First-principles data

xenotime-type ScPO4, +2.4% uniaxial strain along [100] by r2SCAN => cell parameter along the c axis 5.766 Å, density ρ 3.624 g/cm^3, mean NN distance 1.641 Å, shortest Sc–X distance (X in the first shell) 2.162 Å, distance from Sc to its farthest first-shell neighbor 2.258 Å, mean transverse strain ε_trans -0.337 %; vs measured: unstrained ScPO4 (pretulite, I41/amd): density = 3.71 g/cm³ (calculated from X-ray cell); unstrained ScPO4 (tetragonal, I41/amd): a = 6.578, c = 5.79 Å
Mg2Sc2Cu in I4/mmm by PBEsol => calculated electronic band gap 0.00 eV
LaPtSi2 in Cmcm, no. 63 by PBEsol => density ρ 8.482 g/cm^3, mean NN distance 2.605 Å, cell length a 4.273 Å, b 16.95 Å, cell parameter along the c axis 4.218 Å, mean Pt-site bond distance (CN = 4) 2.451 Å
ZrHf2SiC4 in R3m by PET-OMat-S (machine-learned potential) => elastic modulus C11 362.7 GPa, elastic modulus C12 181.1 GPa, elastic modulus C13 135.3 GPa, elastic modulus C33 365.6 GPa, elastic modulus C44 -105.4 GPa
Fe6GeO8 in Fm-3m, no. 225, at 6 GPa by N12 => mean atomic volume 11.2 Å³/atom
In2Al3AsBi4 in R3m by r2SCAN-L => mean atomic volume 32.8 Å³/atom
AlRu7 in P2/m, no. 10 by BEEF-vdW => mean atomic volume 14.0 Å³/atom
Cs2SnCl2At2 in I4/mmm, no. 139, at 0.5 GPa by PBEsol => harmonic mean of the directional hole effective masses 0.233 mₑ
MgPb3Sn2Se6 in P3m1, no. 156 by PBEsol => mean atomic volume 26.4 Å³/atom
Rb2HgF6 in Fm-3m, no. 225, on the lattice of Cs2HgF6 by PBEsol => density of states N(E) averaged over approximately E_F ± 0.2 eV 1.093 states/eV per atom
MoZrV2Se8 in P2/m, at 1 GPa by PBEsol+DMFT => calculated electronic band gap 0.00 eV
CoGe2 in P42/mnm, +3% biaxial strain in the (001) plane, other dimensions held by AM05 => calculated electronic band gap 0.00 eV; vs measured: unstrained CoGe2 (phase not stated): band gap = 0 eV (metallic, no gap)